Simulation summary

Pd₃ZrGe₂ (Pmc2₁), substitutional Na impurity at the Zr site (Na_Zr), 1/4 substitution by HSE => substitution energy E_sub 1.71 eV